First-principles data

In$_2$Ga$_3$As$_4$Sb (I$\bar{4}$m2, no. 119) by DFT-HSE06 (remark: doubtful: it includes the strain energy of another functional's geometry) -> energy of formation -0.3 eV/atom
Au$_5$Ni (P4/mmm, no. 123), on the lattice of Pt5Ni by OFR2 -> density of states within about 0.2 eV of the Fermi level 0.425 states/eV per atom
Ga$_2$AsBi (R3m, no. 160) by DFT-r2SCAN -> density of states within about 0.2 eV of the Fermi level 0.070 states/eV per atom
3R-MoS2 (R3m), +1% uniaxial strain along [0001] by GFN1-xTB (tight binding) (remark: doubtful: it relaxed to a cell whose proportions differ from the given one's by over 8%) -> calculated band gap 1.1 eV
PbCd$_2$SeTe$_2$ (Cm, no. 8) by DFT (LDA) -> mean electron mass 0.32 m_e
Ag2HgSiSe3Te (Cm), +1.5% biaxial strain in the (001) plane, other dimensions held by DFT-r2SCAN (remark: without LO-TO splitting) -> top optical phonon 386 cm-1
AgRhGeS$_4$ (Imma, no. 74) by r2SCAN+rVV10+SOC -> calculated smallest direct gap 1.034 eV
CdZn$_2$Te$_3$ (Cmc2$_1$, no. 36) by DFT-r2SCAN -> mean electron mass 0.11 m_e
KInS$_2$ (I$\bar{4}$m2, no. 119) by DFT-r2SCAN -> energy of formation -1.1 eV/atom
OsHBr$_6$ (C2/m, no. 12) by rVV10 -> volume 26 Å³/atom
Au8MnCu3 (C2/m) by DFT-HSE06 -> energy of formation -0.1 eV/atom
HfZr$_3$C$_4$ (Pm$\bar{3}$m, no. 221) by DFT (LDA) -> energy of formation -1.0 eV/atom